r²SCAN predicts that the O 1s level in shcherbinaite (V2O5) (reference: IrO2, in space group 136) has a binding energy E_B (E_VBM = 0) of 527.92 eV, a XPS binding energy shift of -2.08 eV, an initial-state component of the XPS chemical shift of -3.00 eV and a screening contribution to the core-level shift of 0.93 eV.